formula  symmetry  system  theory  remark  result
Ag9Cu intermetallic  No. 12  -  GGA-PBEsol  without LO-TO splitting  highest Γ-point phonon frequency 195 cm⁻¹
V3Mo2Rh intermetallic  No. 123  (101) slab, 8.6 Å thin film  r²SCAN  -  surface energy 2.96 J/m²